Simulation summary

According to r2SCAN meta-GGA, V6FeGa [#38] has an E_f of -0.11 eV per atom.
At the r2SCAN meta-GGA level, Pd2InGa2 [#164] shows an E_f of -0.49 eV per atom.
At the r2SCAN meta-GGA level, Hf3Co2Zn3 [P-62m] shows an E_f of -0.27 eV per atom.
According to r2SCAN meta-GGA, ScAm2TaO6 [#14] has an E_f of -3.34 eV per atom.
At the r2SCAN+rVV10 level, C19H14FN3O3 [#2] shows an E_f of -0.08 eV per atom.
At the r2SCAN+rVV10 level, La5SnSb4 [I4/m] shows an E_f of -1.34 eV per atom.
At the r2SCAN meta-GGA level, Ba6Mg5In [Immm] shows an E_f of -0.14 eV per atom.
At the r2SCAN+rVV10 level, WMo3Te2Se4S2 [#156] shows an E_f of -0.60 eV per atom.